Calculated properties

At the r2SCAN level, TlAuUNTe (P4/nmm) (remark: the magnetic order is undecided) shows a maximum on-site magnetic moment of 1.36 Bohr magnetons, a saturation magnetization of 0.00 T and an absolute spin polarisation at the Fermi level of 0.0 %.